[DFT (PBE)] Ta3W4Ag [Pm]: mean density of states in a window of roughly ±0.2 eV centred on EF = 0.718 states/eV per atom
[DFT (PBEsol)] NbPbC2 [P-3m1]: mean atomic volume = 16.4 Å^3/atom
[PET-OMAD-S (machine-learned potential)] NbCu [Pm-3m]: E_form = 0.21 eV per atom
[DFT (PBE)] MgZnO2 [P3m1], +1% axial strain in the [0001] direction: computed Eg = 1.73 eV; vs observed: Mg0.5Zn0.5O (alloy): band gap = 4.5 eV (film, metastable solid solution)
[PBE+U] Mg2MnNb2O8 [C2/c]: mean atomic volume = 11.8 Å^3/atom
[HSE06@PBE] AlIn3As4 [Cm]: computed direct gap Eg,dir = 0.770 eV
[DFT (PBEsol)] Al4AsPN2 [P-42m]: elastic constant C33 = 153.8 GPa, elastic constant C44 = 77.44 GPa, VRH Poisson's ratio = 0.324, empirically predicted hardness HV = 7.151 GPa, polycrystalline P-wave velocity = 7.410 km s⁻¹, vt (polycrystal) = 3.783 km s⁻¹
[SevenNet-0 (machine-learned potential)] Lu2NbVO8 [I-4]: isotropic shear modulus μ (Hill approximation) = 35.42 GPa, E_Hill = 98.21 GPa, elastic constant C11 = 241.4 GPa, elastic constant C12 = 134.4 GPa, elastic constant C13 = 88.78 GPa, elastic constant C33 = 206.2 GPa
[DFT (PBEsol)] Pb2SnSeTe2 [Imm2], +1.6% biaxial strain in the (010) plane, other dimensions held: E_strain = 5.676 meV per atom, avg. in-plane stress (+ = tension) = 1.769 GPa
[PBE+D3(BJ)-ATM+SOC] HfSiSe [P4/nmm] (remark: without LO-TO splitting): maximum zone-center phonon frequency (no LO-TO splitting) = 340 1/cm
[DFT (PBEsol)] InGa3Al3Sb7 [Cm]: harmonic average of the effective mass of holes over crystal directions = 0.080 m_0
[HSE03] rutile FeF2: computed Eg = 3.44 eV
[DFT (PBEsol)] MoTiCN [Pm]: E_form = -0.89 eV per atom
[DFT (r2SCAN)] CdCrBO4 [Ccc2]: total magnetic moment per atom = 0.43 μ_B/atom
[HSEsol] KNa2Cl3 [Immm]: computed direct gap Eg,dir = 6.279 eV
[DFT (PBEsol)] Mg2CdAsP [Pmm2], -2.4% uniaxial strain along [010]: E_strain = 3.551 meV per atom, σ (uniaxial, tension positive) = -2.320 GPa
[DFT (r2SCAN)] Nb: K0 = 178 GPa; vs observed: bulk modulus = 170 GPa (polycrystal, 293 K)
[DFT (LDA)] L10 PtZn, +2% equibiaxial strain in (001) (remark: doubtful): E_strain = 4.689 meV per atom, avg. in-plane stress (+ = tension) = 3.788 GPa
[DFT (PBEsol)] TiN: calculated density = 5.523 g/cc, average distance from each atom to its closest neighbor = 2.103 Å, length of lattice vector a = 4.206 Å, ⟨dNN⟩ (Ti site, 6-fold coordination) = 2.103 Å; vs observed: density = 5.43 g/cm³ (theoretical (fully dense) value), a = 4.23 Å
[DFT (LDA)] ZrTiSSe3 [P3m1], at a pressure of 3 GPa: mean density of states in a window of roughly ±0.2 eV centred on EF = 0.245 states/eV per atom
[DFT (PBE)] chalcopyrite CuGaTe2, -0.75% axial strain in the [001] direction: length of lattice vector a = 6.109 Å, length of lattice vector c = 12.07 Å, calculated density = 5.728 g/cc, average distance from each atom to its closest neighbor = 2.613 Å, distance from copper to the closest atom in its first coordination shell = 2.590 Å, largest Cu–ligand distance in the first coordination shell = 2.590 Å; vs observed: unstrained CuGaTe2 (chalcopyrite, I-42d): a = 5.994 Å, density = 5.99 g/cm³
[PET-MAD-S 1.6 (machine-learned potential)] Al3PAsSb [P3m1], at a pressure of 4 GPa (remark: without LO-TO splitting): maximum zone-center phonon frequency (no LO-TO splitting) = 442 1/cm
[SevenNet-0 (machine-learned potential)] AgAlTi2O6 [P4/mmm]: mean atomic volume = 11.2 Å^3/atom
[PBE+D4] CuCl2 [R-3m]: total magnetic moment per atom = 0.33 μ_B/atom